{"compound": "monoclinic Ni2IrGeSi2", "space_group": "Pm, #6", "method": "SCAN", "remark": "doubtful: it includes the strain energy of another functional's geometry", "ΔE_f [eV/atom]": -0.42}